Calculated properties

We ran DFT-r2SCAN on Dy3 Pt2 Ru1 Sn3 (P-62m, hexagonal) and found that its enthalpy of formation is -1.0 eV/atom.
We ran DFT-r2SCAN on Na3ErF6 (R3) and found that its enthalpy of formation is -3.6 eV/atom.
When Au1 Rh1 Zn2 (Fm-3m, cubic) is calculated with DFT-r2SCAN, the enthalpy of formation is -0.3 eV/atom.
We ran r²SCAN+rVV10 on Tl2YCuCl6 (R3) and found that its enthalpy of formation is -1.7 eV/atom.
When NbO(PO4) (P4/nmm) is calculated with DFT-PBEsol, the enthalpy of formation is -2.5 eV/atom.
We ran DFT-r2SCAN on Ca2 O6 P1 Y1 (Cmc2_1, orthorhombic) and found that its enthalpy of formation is -3.3 eV/atom.
We ran DFT-PBE on Lu1 Ru1 (Pm-3m, cubic) and found that its enthalpy of formation is -0.4 eV/atom.
We ran DFT-r2SCAN on In1 Ni1 Y2 (Amm2, orthorhombic) and found that its enthalpy of formation is -0.4 eV/atom.